Simulation summary

Mo1 N3 W2 (space group P4/mmm, #123), face: (0 0 1), rich: N by DFT-r2SCAN => surface formation energy of the most stable termination of the (001) facet at the upper limit of the nitrogen chemical potential 2.07 J/m², WF of the (001) termination with the lowest surface energy at the N-rich chemical potential limit 3.46 eV
Be1 S2 Zn1 (space group I-42d, #122) by an optimally tuned hybrid (PBE-based) => tuned short-range Fock exchange fraction α 32.2 %, spread of the WF selected for tuning 2.06 Å²
Bi1 In1 Se3 (space group R3m, #160) by r2SCAN+rVV10 => net spin moment 0.00 μ_B/atom
Co1 Si4 Y3 (space group P-62c, #190) by DFT-r2SCAN => bulk elastic modulus 87 GPa
Cs1 Pd3 Se3 (space group Fmmm, #69) by DFT-r2SCAN => net spin moment 0.00 μ_B/atom
Ba2 Ge1 La2 S3 (space group Pmma, #51) by r2SCAN+rVV10 => crystallographic density Dx 4.96 g cm⁻³, energy relative to competing phases 54 meV per atom, atomisation energy per atom 5.32 eV atom⁻¹, electronic density of states at the Fermi level N(EF) 0.12 per eV per atom
SbAsSeS2 (space group P21) by r2SCAN+D4 => crystallographic density Dx 4.34 g cm⁻³, energy relative to competing phases 8 meV per atom
SrMo2O7 (space group R-3m) by DFT-HSE06 => calculated smallest direct gap 5.39 eV
Ge1 Os2 Ti1 (space group Fm-3m, #225) by DFT-HSE06 => net spin moment 0.00 μ_B/atom
Ni1 Pt1 W1 (space group P21/m, #11) by DFT-r2SCAN => net spin moment 0.00 μ_B/atom
Al1 Ga5 Pt6 (space group P-62m, #189) by DFT-r2SCAN => crystallographic density Dx 12.71 g cm⁻³, energy relative to competing phases 27 meV per atom, atomisation energy per atom 5.07 eV atom⁻¹, electronic density of states at the Fermi level N(EF) 0.21 per eV per atom
CsAuTeSe2 (space group C2/m) by r2SCAN+rVV10 => average volume per atom 33.3 Å³ per atom
(2 1 0) Ge2 In1 La2 surface (space group P4/mbm, #127) by DFT-r2SCAN => work function Φ 3.61 eV
Ga1 N3 Ti4 (space group P63/mmc, #194) by DFT-r2SCAN => heat of formation -1.65 eV atom⁻¹
(3 1 0) Co1 Ga1 Nb4 surface (space group P4/mcc, #124), no spin by DFT-r2SCAN => γ_surf 2.65 J/m²
(0 0 1) Hf1 Pd2 Ru2 Zr2 surface (space group I4/mmm, #139), slab: large by the study of adsorption in BEEF-vdW (on RPBE's structures) => σ_BEEF-vdW(ΔE_ads(H)) 0.07 eV, BEEF-vdW ensemble standard deviation of the OH adsorption energy 0.21 eV, Bayesian error estimate (BEEF-vdW) for the difference in hydrogen and OH adsorption energies 0.20 eV
(3 1 0) Mo3 N1 Pt1 surface (space group Pm-3m, #221) by DFT-r2SCAN => γ_surf 2.46 J/m²
MnNi3Al4 (space group R-3m), (11-20) surface by DFT-r2SCAN => work function Φ 4.69 eV
Cr1 Ir1 V6 (space group I4/mmm, #139) by DFT-r2SCAN => elastic shear modulus 94 GPa, modulus of elasticity 243 GPa
Cd1 Ir2 Se4 (space group Fd-3m, #227) by DFT-r2SCAN => crystallographic density Dx 8.75 g cm⁻³, energy relative to competing phases 11 meV per atom, atomisation energy per atom 4.11 eV atom⁻¹
Ba5Ru9O28 (space group P1) by DFT-HSE06 => calculated bandgap 1.85 eV
petedunnite (CaZnSi2O6) (space group C2/c, #15) by DFT-r2SCAN => calculated bandgap 4.98 eV
Be7 N9 O1 P3 (space group Pmm2, #25) by r2SCAN+rVV10 => net spin moment 0.00 μ_B/atom
ordered AlSe0.5S0.5 (space group R3m, #160) by HSEsol => average volume per atom 23.9 Å³ per atom
B1 Fe2 Pd6 (space group Fm-3m, #225) by DFT-r2SCAN => bulk elastic modulus 178 GPa
Cs1 O2 Sb1 (space group C2/c, #15) by DFT-HSE06 => calculated bandgap 3.46 eV
Ca33Mn4GeO38 (space group R3), neutral Mn vacancy, Mn-rich by r2SCAN+U => ΔEf 1.30 eV
(0 0 1) Cu1 Ho2 Ni2 surface (space group Immm, #71), no spin by DFT-r2SCAN => γ_surf 1.37 J/m²
B7 Ir3 N7 Na2 Pt3 Te12 Tl1 (space group P3, #143) by r2SCAN+rVV10 => average volume per atom 20.8 Å³ per atom
(0 2 1) Cd2 F2 H4 In1 O6 Tl1 surface (space group P1, #1) by r2SCAN+rVV10 => depth of the valence band maximum below the vacuum level in semilocal DFT 6.84 eV, semilocal electron affinity χ = E_vac − EC 5.11 eV
Ta3Au (space group R-3m) by DFT-r2SCAN => heat of formation 0.04 eV atom⁻¹
Al3 Mn1 Y1 Zr1 (space group P63mc, #186) by DFT-r2SCAN => crystallographic density Dx 4.65 g cm⁻³, energy relative to competing phases 36 meV per atom, atomisation energy per atom 4.46 eV atom⁻¹, electronic density of states at the Fermi level N(EF) 0.36 per eV per atom